Simulation summary

* surface reaction BN(ads) → B(ads) + N(ads) on Rh(211): RPBE//rev-vdW-DF2 activation energy (Ea) relative to the adsorbed reactant state 1.09 eV
* aqueous cleavage of the Si-H bond of Si(SiH3)3-H (a cluster model of silicon) by water (helped by F⁻), 3 further explicit waters, etchant at 1 mol/L, an alternative to the lowest path found, associative path: ωB97M-V/SMD//B3LYP-D4 (remark: this method missed its lab check) Gibbs free energy of activation ΔG‡ at 25 °C for the greatest climb from the reactants or any previously reached minimum 153.1 kJ/mol
* wurtzite AlN (P63mc), Sc on Al's site, neutral, 1e20 defects/cm³, averaged over directions: r2SCAN + T-matrix and Boltzmann transport (remark: this method missed its lab check) κ_lat(200 K) 320 W/(m·K), κ_lat(400 K) 148 W/(m·K), κ_lat(600 K) 98.7 W/(m·K)
* clean TiN (100) facet, reaction HfCl4 → HfCl3* + Cl* at a full inhibitor layer of ethanol (bound by EtOH → C2H5O* + ½ H2; 6.7 per nm²), less one molecule per cell,, 1.78 nm² cell: optB88-vdW//r2SCAN+rVV10 (remark: not checked against measurements; the top may be a constrained point on the way into the layer) ΔE‡ relative to the separated reactants -0.45 eV, change in transition-state energy due to the inhibitor (inhibited − uninhibited, most favorable site on each) 1.38 eV
* 2H-MoSe2 (P63/mmc), B on Mo's site: r2SCAN+rVV10 QTAIM charge of the B atom with the defect in the +1 charge state 0.75 e, QTAIM charge of the B atom with the defect in the -2 charge state 0.79 e
* amorphous In-Ga-Zn-O (In:Ga:Zn = 3:1:2), O atom (of a hydroxyl; neighbours Zn at 2.01 Å (which has 6 O), In at 2.18 Å (5 O), In at 2.36 Å (6 O); H at 0.967 Å; 0.97 Å from the defect) at interstitial H (charge +1; as a hydroxyl; nearest metals Zn at 2.4 Å, In at 2.5 Å, Ga at 2.6 Å, Ga at 2.9 Å and In at 2.9 Å): r2SCAN with half a core hole (remark: such values missed their lab check; a learned potential made the glass; includes a lasting rearrangement of the glass) O K-edge absorption onset shift relative to the same atom without the defect 1.99 eV, ΔE_centroid (O K-edge XAS, relative to the same atom without the defect) 1.31 eV
* S-decorated O vacancy near the interface of amorphous Al2O3 on amorphous InGaZn4O7, 0.1 Å into the amorphous Al2O3 from interface 1: HISS (remark: one site in one model; a nearby site is lower; a lower state of another sort isn't counted; a lower structure may be missing; the defect moves or rebonds away from this site; its depth differs with its charge; not checked against measurements) passivation reaction energy (negative if exothermic) exchanging atoms with orthorhombic S8 (Fermi level at mid-gap of amorphous InGaZn4O7) 0.29 eV, ΔE_rxn for passivation from H2S releasing H2 (exothermic negative), at mid-gap EF of amorphous InGaZn4O7 0.79 eV
* formation of neutral [WO2(OH)2(H2O)2] and H⁺ from the [WO2(OH)(H2O)3]⁺ cation in water: ωB97M-V/SMD//B3LYP-D4 with 12 explicit outer waters (remark: this method missed its lab check; the method's mean absolute error on like measurements is 1.6 log units) pK_a at 25 °C 1.5, standard reaction Gibbs energy at 25 °C 8.5 kJ/mol
* Si(100)-(2×1), with one OH and one H on each dimer, and every OH on the same side of the row, O atom (in C3H6O2; bonded to C, and to Si of the surface) of reacted EtCOOH (inserted into a surface Si-Si bond), coverage 0.85 per nm²: r2SCAN+rVV10 (remark: other products may be lower) length of the O–C bond 1.39 Å, d(O–Si_surf) 1.66 Å, Δz above the uppermost heavy atom of the adsorbate-free surface -0.4 Å
* gas-phase ion-pair formation e⁻ + Zn(allyl)Cl → ZnCl⁻ + allyl⁺ + e⁻: PBE0-D3(BJ)//ωB97X-D3(BJ) (remark: not checked against measurements) minimum energy thermochemically required for the reaction at 0 K 8.48 eV
* gaseous ZrO, name: zirconium monoxide: ωB97M-V//ωB97X-D3(BJ) (remark: not checked against measurements; a ground state's spin is unsure; spin-contaminated; not a one-electron transition, so may not be a spectrum's first strong band) ionisation energy (vertical) 6.70 eV
* amorphous In-Ga-Zn-O (In:Ga:Zn = 2:2:1), O atom (bonded to 2 In and 2 Zn; 2.77 Å from the defect) at interstitial H (charge +1; as a hydroxyl; nearest metals Zn at 2.5 Å, Zn at 2.7 Å, Ga at 2.8 Å, In at 2.8 Å and In at 2.9 Å): r²SCAN (remark: not checked against measurements; a learned potential made the glass; without the cell's charged background, about 0.2 eV higher per unit of positive charge; with the core hole its sign may differ) O 1s binding energy shift in the initial-state approximation, relative to the O mean in the pristine film -0.06 eV, O 1s binding energy shift without final-state effects, relative to the same atom in the absence of the defect 0.07 eV
* a Si vacancy near the interface of HfO2/SiO2 on Si0.75Ge0.25(001) strained to Si, 1.7 Å into the Si0.75Ge0.25 from interface 1, the upper (001) face of Si0.75Ge0.25 against SiO2, at a site bonded to 1 Ge + 3 Si: HSE06 (remark: one site in one model; this method missed its lab check) A_iso(29Si) of the atom with the highest spin population, q = -1 -468.1 MHz
* gas-phase dissociation Zn(MeCp)⁺ → Zn + MeCp⁺: ωB97M-V//ωB97X-D3(BJ) (remark: not checked against measurements; unsure, as CCSD(T) disagrees; a ground state's spin is unsure) fragmentation energy at 0 K 1.19 eV
* gas-phase abstraction Ni(acac)2 + OH → Ni(CH3C(O)CHC(CH2)O)(acac) + H2O, acac: acetylacetonate: r2SCAN-D4//ωB97X-D3(BJ) (remark: the same calculation in ωB97M-V missed its lab check on activation energies; a ground state's spin is unsure) ΔH_act at 298 K (quartet PES, separated reactants as zero) -28.7 kJ/mol
* aqueous equilibrium [In(H2O)6]³⁺ + C10H12N2O8⁴⁻ ⇌ [In(C10H12N2O8)(H2O)2]⁻ + 4 H2O, ligand, in any protonation state: ethylenediaminetetraacetate: ωB97M-V/SMD//B3LYP-D4 with no outer waters (remark: this method missed its lab check; the method's mean absolute error on like measurements is 8.1 log units) common logarithm of the equilibrium binding constant at 25 °C 61.1, standard reaction Gibbs energy at 25 °C -348.9 kJ/mol
* gas-phase dissociative electron attachment e⁻ + InF3(SMe2) → InF2(SMe2)⁻ + F: r2SCAN-D4//ωB97X-D3(BJ) (remark: not checked against measurements) minimum energy thermochemically required for the reaction at 0 K 2.17 eV
* gas-phase reaction GeH2(NMe3) → GeH2 + NMe3: a collision-limit estimate on r2SCAN-D4//PBE0-D3(BJ) (remark: not checked against measurements) log10 of an upper bound on the high-pressure rate constant in s⁻¹ at 200 °C 3.7, log10 of an upper bound on the high-pressure rate constant in s⁻¹ at 300 °C 6.0, log10 of an upper bound on the high-pressure rate constant in s⁻¹ at 400 °C 7.7
* COS on clean NiSi(010) (Pnma setting, b the shortest axis), coverage 0.89 per nm², intact: r2SCAN+rVV10 (remark: not checked against measurements; the thin slab distorts; the surface is metastable, as it has a lower form) adsorption energy, defined as E(adsorbate/surface) − E(surface) − E(free adsorbate) -1.83 eV
* R3m-phase InGaZnO4 doped on the In site at Sn/(Sn + In) = 11.1 at.% (1.4×10²¹ Sn atoms/cm³), crystal with Ga and Zn in separate layers, periodic array of neutral dopants, at the undoped r2SCAN lattice, no spin-orbit coupling: LAK on r2SCAN geometries (remark: the same calculation in HSE06 missed its lab check) calculated doping-induced band gap change between the host-like band edges -0.130 eV
* α-quartz GeO2 (P3121), vacancy of Ge, charge -1, spin 1/2, about C1 symmetry, nucleus: O with 2 Ge at 1.74 to 1.75 Å, 2.87 Å from the atom with the most spin: HSE06 (remark: this charge is never the stable one) l = 1 component of the spin population in the atom's PAW sphere 0.013 electrons
* Al3Zr (Pm-3m): RPBE + defect scattering theory (remark: not checked against measurements; this defect holds the excess only above a site fraction of about 8e-04 at 400 °C) Δρ0 per at.% excess Zr, Zr_Al antisite-compensated, dilute limit 18.3 μΩ cm
* gas-phase dissociation CH3C≡CH → CH2C≡CH + H, parent molecule: propyne: PBE0-D3(BJ)//ωB97X-D3(BJ) (remark: not checked against measurements) D_0 3.67 eV
* F⁻ production by DEA to gas-phase GeHFCl2 with GeHCl2 as the neutral fragment: B2GP-PLYP-D3(BJ)//ωB97X-D3(BJ) (remark: not checked against measurements) minimum energy thermochemically required for the reaction at 0 K 1.92 eV
* Pt2Si (I4/mmm), jump of one host Si atom into a neighboring Si vacancy, 3.95 Å jump with fractional vector -1, 0, 0: LAK + a wind-force scattering model (remark: the same calculation in r2SCAN missed its lab check; its sign is often wrong in transition metals; the jump passes through an intermediate minimum) electromigration wind-force coefficient K, Z*_wind × ρ, with j parallel to the jump vector (negative = force in the direction of electron flow) -92 μΩ cm
* the Σ3 (44-5)/(-2-27)[1-10] asymmetric tilt grain boundary in fcc Al: r2SCAN + Landauer transport (remark: this method missed its lab check) specific resistance 0.254 fΩ m², average probability that an electron coming from the (44-5) grain is reflected 25.2 %, average probability that an electron coming from the (-2-27) grain is reflected 27.7 %, specific Landauer conductance (per unit area) 1.043 ×10¹⁵ S/m²
* polar orthorhombic (Pca21) ZrO2 with Sr on 6.25% of the cation sites and compensating vacancies on 3.12% of the O sites, (111) film at -2% biaxial strain, one quasi-random Zr30Sr2O62 cell, single domain, axis 1 the long one and 3 along the polarization as counted from fluorite: LDA (remark: not checked against measurements; the polar phase is strongly distorted) elastic stiffness constant C11 374 GPa, elastic stiffness constant C22 387 GPa, elastic stiffness constant C33 377 GPa, elastic stiffness constant C23 141 GPa, elastic stiffness constant C13 133 GPa, elastic stiffness constant C12 157 GPa
* pre-reaction complex for the gas-phase abstraction reaction MoO2F2 + SiH3 → MoO2F + SiH3F, doublet: PBE0-D3(BJ)//ωB97X-D3(BJ) (remark: not checked against measurements) enthalpy minus the summed enthalpies of the isolated reactants, all at 298 K -20.9 kJ/mol
* Cu2O(100) with 5.6 bridging OH per nm² (a model of copper's native oxide), reaction Ru(EtCp)2 → C14H17Ru* + H* (by C-H scission, and then H2O leaves to the gas, taking the surface's OH with it; Ru(EtCp)2 = bis(ethylcyclopentadienyl)ruthenium), 1.43 nm² cell: r2SCAN+rVV10 H–O separation at the saddle point for the bond that forms 1.30 Å, C–Cu separation at the saddle point for the bond that forms 1.96 Å, dTS(C–H) of the bond cleaved in the reaction 1.35 Å, lower bound on the magnitude of the imaginary vibrational frequency at the transition state 996 1/cm, ZPE correction to ETS (reference: separated reactants) -0.17 eV
* TiSi2 growth on the Si-terminated (111) surface of C54-phase TiSi2 by thermal ALD (Ti(C6H6)2 first, SiH4 second), doses: 10 Pa for 2 s then 100 Pa for 10 s, with 5 s purges: a mean-field microkinetic model on r2SCAN+rVV10//rev-vdW-DF2 (worse than guessing on published processes) (remark: this model missed its lab check; the model has no sink for the precursor's carbon, so any that stays limits growth; saturation is unsure, as dense layers rebuild the surface; no growth of TiSi2, with solid SiC favoured; that may be false, as this functional puts deposition too far uphill) net Si loading per cycle at T = 300 °C 0.00 atoms/nm², net Ti loading per cycle at T = 300 °C 0.00 atoms/nm², net Si loading per cycle at T = 400 °C 0.00 atoms/nm², net Ti loading per cycle at T = 400 °C 0.00 atoms/nm²
* the gas-phase reaction AlH2(MeCp) → AlH3 + cyclo[C(CH2)CHCHCHCH]: ωB97M(2)//PBE0-D3(BJ) (remark: the same calculation in ωB97M-V missed its lab check on main-group barriers; the saddle lies below the separated products; a bond opens before this saddle, over an unknown barrier) ΔH‡ at 298 K for one step 197.2 kJ/mol
* asymmetric 50.1° grain boundary (2 -3 0)/(-2 8 -7) (Σ39) in L12 Al3Sc: LAK + Landauer transport (remark: the same calculation in r2SCAN missed its lab check on pure metals' clean boundaries) specific resistance 1.83 fΩ m², average probability that an electron coming from the (2 -3 0) grain is reflected 51.1 %, average probability that an electron coming from the (-2 8 -7) grain is reflected 51.0 %, specific Landauer conductance (per unit area) 0.2783 ×10¹⁵ S/m²